According to GGA-PBEsol, neutral tellurium on the scandium site (12-fold site) in GaSc$_{6}$Te$_{2}$ in P-62m (27-atom cell) has a mean outward shift of the defect site's first shell of neighbours of 0.028 Å and a largest shift of a host atom of 0.380 Å.
According to GGA-PBEsol, InNaTe$_{2}$ in I4/mcm has an energy of formation of -0.6 eV per atom.
According to DFT-LDA, ordered Cs$_{0.25}$Rb$_{0.75}$Au in Im-3m has an energy of formation of -0.1 eV per atom.
At the GGA-PBEsol level, CuAu-ordered In$_{0.5}$Ga$_{0.5}$Sb shows a volume of 32 Å³ per atom.
At the GGA-PBEsol level, the (111) surface of L12 MnNi3 in Pm-3m (4.0 Å film) shows a mean distance to the nearest neighbour of 2.416 Å, a distance between the film's outermost nuclei of 2.227 Å and a shortest distance between two atoms of 2.394 Å.
At the r2SCAN+D3(BJ) level, a (100)-oriented surface of Al$_{2}$InP$_{2}$As in Imm2 (8.0 Å film) shows an ionization potential of 5.7 eV.
At the MACE-MPA-0 (machine-learned potential) level, BiSc$_{2}$LaO$_{6}$ in Pmm2 shows a volume of 16 Å³ per atom.
At the GGA-PBEsol level, a (010)-oriented surface of NiPdTe$_{4}$ in C2/m (8.0 Å film) (remark: doubtful: it includes the strain energy of another functional's geometry) shows a surface energy of 0.7 J/m².
According to revPBE, a (100)-oriented surface of BiLaOSe$_{2}$ in P4/nmm (8.2 Å film) (remark: doubtful: it includes the strain energy of another functional's geometry) has a surface energy of 0.3 J/m².
At the PET-MAD-S 1.6+D3(BJ) (machine-learned potential) level, MoWSe$_{3}$Te in Pmc2$_{1}$ shows a volume of 22 Å³ per atom.
According to r²SCAN, a sheet of gallium selenide (GaSe) in C2/m (2 layers) has a hole mass (harmonic mean over directions) of 2.225 m_e.
At the GGA-PBE level, TiHfPbMgO$_{6}$ in R3m (remark: doubtful: the cell and its end members may not have kept one structure) shows an energy of mixing from Pb2HfTiO6 and Mg2HfTiO6 in the R3m structure of 14.37 meV/atom.